Simulation summary

| Crystal | Space group | Theory | Result |
|---|---|---|---|
| LaIr2Ga3 | Cmcm, no. 63 | r2SCAN | La 5d PDOS at E_F (states/eV/La atom) 0.59; La 4f PDOS at E_F (states/eV/La atom) 0.095; Ir 5d PDOS at E_F (states/eV/Ir atom) 0.44; Ga 4s PDOS at E_F (states/eV/Ga atom) 0.030; Ga 4p PDOS at E_F (states/eV/Ga atom) 0.25 |
| Ba2Mg3ZnGe4 | P-4m2, no. 115 | r2SCAN | Ba 5d PDOS at E_F (states/eV/Ba atom) 0.13; Zn 3d PDOS at E_F (states/eV/Zn atom) 0.010; Ge 4s PDOS at E_F (states/eV/Ge atom) 0.029; Ge 4p PDOS at E_F (states/eV/Ge atom) 0.40 |
| Y3Rh5Ga2 | P4/mbm | r2SCAN | Y 4d PDOS at E_F (states/eV/Y atom) 0.43; Rh 4d PDOS at E_F (states/eV/Rh atom) 0.34; Ga 4s PDOS at E_F (states/eV/Ga atom) 0.066; Ga 4p PDOS at E_F (states/eV/Ga atom) 0.32 |
| SrY2In2 | P4/mbm, no. 127 | r2SCAN | Sr 4d PDOS at E_F (states/eV/Sr atom) 0.44; Y 4d PDOS at E_F (states/eV/Y atom) 0.76; In 5s PDOS at E_F (states/eV/In atom) 0.014; In 5p PDOS at E_F (states/eV/In atom) 0.25 |
| MgGa4 | Imma, no. 74 | r2SCAN | Ga 4s PDOS at E_F (states/eV/Ga atom) 0.10; Ga 4p PDOS at E_F (states/eV/Ga atom) 0.32 |
| MgHg2 | I4/mmm, no. 139 | r2SCAN | Hg 5d PDOS at E_F (states/eV/Hg atom) 0.008 |
| TiNbZnIn | Pmmm | r2SCAN | Ti 3d PDOS at E_F (states/eV/Ti atom) 1.04; Nb 4d PDOS at E_F (states/eV/Nb atom) 0.76; Zn 3d PDOS at E_F (states/eV/Zn atom) 0.011; In 5s PDOS at E_F (states/eV/In atom) 0.007; In 5p PDOS at E_F (states/eV/In atom) 0.15 |
| MgRuB4 | Pbam, no. 55 | r2SCAN | Ru 4d PDOS at E_F (states/eV/Ru atom) 1.02; B 2p PDOS at E_F (states/eV/B atom) 0.15 |
| AuZn5Ga2 | Cm, no. 8 | r2SCAN | Au 5d PDOS at E_F (states/eV/Au atom) 0.062; Zn 3d PDOS at E_F (states/eV/Zn atom) 0.009; Ga 4s PDOS at E_F (states/eV/Ga atom) 0.079; Ga 4p PDOS at E_F (states/eV/Ga atom) 0.38 |
| Ca2Pd6As3 | P-62m, no. 189 | r2SCAN | Ca 3d PDOS at E_F (states/eV/Ca atom) 0.15; Pd 4d PDOS at E_F (states/eV/Pd atom) 0.19; As 4s PDOS at E_F (states/eV/As atom) 0.030; As 4p PDOS at E_F (states/eV/As atom) 0.24 |
| Sr2MgAg2 | P4/mbm, no. 127 | r2SCAN | Sr 4d PDOS at E_F (states/eV/Sr atom) 0.80; Ag 4d PDOS at E_F (states/eV/Ag atom) 0.029 |
| AgBi2F11 | Ibam, no. 72 | r2SCAN | Ag 4d PDOS at E_F (states/eV/Ag atom) 1.23; Bi 6s PDOS at E_F (states/eV/Bi atom) 0.028; Bi 6p PDOS at E_F (states/eV/Bi atom) 0.004; F 2p PDOS at E_F (states/eV/F atom) 0.041 |
| Ag3InSn2 | Cmcm, no. 63 | r2SCAN | Ag 4d PDOS at E_F (states/eV/Ag atom) 0.044; In 5s PDOS at E_F (states/eV/In atom) 0.10; In 5p PDOS at E_F (states/eV/In atom) 0.30; Sn 5s PDOS at E_F (states/eV/Sn atom) 0.070; Sn 5p PDOS at E_F (states/eV/Sn atom) 0.36 |
| SrMo2Si2C | P4/mmm | r2SCAN | Sr 4d PDOS at E_F (states/eV/Sr atom) 0.14; Mo 4d PDOS at E_F (states/eV/Mo atom) 0.85; Si 3p PDOS at E_F (states/eV/Si atom) 0.19; C 2p PDOS at E_F (states/eV/C atom) 0.11 |
| Ca2Pd4Ge3Si | P-4m2, no. 115 | r2SCAN | Ca 3d PDOS at E_F (states/eV/Ca atom) 0.36; Pd 4d PDOS at E_F (states/eV/Pd atom) 0.28; Ge 4s PDOS at E_F (states/eV/Ge atom) 0.052; Ge 4p PDOS at E_F (states/eV/Ge atom) 0.52; Si 3p PDOS at E_F (states/eV/Si atom) 0.36 |
| Nb3Te2Se4 | P3m1, no. 156 | r2SCAN+rVV10 | Nb 4d PDOS at E_F (states/eV/Nb atom) 0.92; Te 5s PDOS at E_F (states/eV/Te atom) 0.005; Te 5p PDOS at E_F (states/eV/Te atom) 0.30; Se 4p PDOS at E_F (states/eV/Se atom) 0.11 |
| Ba2InGa3Sn4 | P-4m2, no. 115 | r2SCAN | Ba 5d PDOS at E_F (states/eV/Ba atom) 0.28; In 5s PDOS at E_F (states/eV/In atom) 0.12; In 5p PDOS at E_F (states/eV/In atom) 0.28; Ga 4s PDOS at E_F (states/eV/Ga atom) 0.087; Ga 4p PDOS at E_F (states/eV/Ga atom) 0.22; Sn 5s PDOS at E_F (states/eV/Sn atom) 0.048 |
| Sc4RhGa12 | Im-3m, no. 229 | r2SCAN | Sc 3d PDOS at E_F (states/eV/Sc atom) 0.42; Rh 4d PDOS at E_F (states/eV/Rh atom) 0.25; Ga 4s PDOS at E_F (states/eV/Ga atom) 0.046; Ga 4p PDOS at E_F (states/eV/Ga atom) 0.16 |
| CoNi2Pt6 | Fmmm | r2SCAN | Co 3d PDOS at E_F (states/eV/Co atom) 1.00; Ni 3d PDOS at E_F (states/eV/Ni atom) 1.01; Pt 5d PDOS at E_F (states/eV/Pt atom) 0.54 |
| Ca4Au3Bi | I4/mmm, no. 139 | r2SCAN | Ca 3d PDOS at E_F (states/eV/Ca atom) 0.41; Au 5d PDOS at E_F (states/eV/Au atom) 0.033; Bi 6s PDOS at E_F (states/eV/Bi atom) 0.023; Bi 6p PDOS at E_F (states/eV/Bi atom) 0.17 |
| Bi | Cmcm, no. 63 | r2SCAN+rVV10 | Bi 6s PDOS at E_F (states/eV/Bi atom) 0.032; Bi 6p PDOS at E_F (states/eV/Bi atom) 0.33 |
| Sc5GeTe5 | C2/m, no. 12 | r2SCAN+rVV10 | Sc 3d PDOS at E_F (states/eV/Sc atom) 0.50; Ge 4s PDOS at E_F (states/eV/Ge atom) 0.001; Ge 4p PDOS at E_F (states/eV/Ge atom) 0.059; Te 5s PDOS at E_F (states/eV/Te atom) 0.001; Te 5p PDOS at E_F (states/eV/Te atom) 0.039 |
| HfZrMoPd | F-43m, no. 216 | r2SCAN | Hf 5d PDOS at E_F (states/eV/Hf atom) 0.35; Zr 4d PDOS at E_F (states/eV/Zr atom) 0.39; Mo 4d PDOS at E_F (states/eV/Mo atom) 0.37; Pd 4d PDOS at E_F (states/eV/Pd atom) 0.27 |
| Y4SbAsTe2 | P2/m, no. 10 | r2SCAN+rVV10 | Te 5p PDOS at E_F (states/eV/Te atom) 0.085 |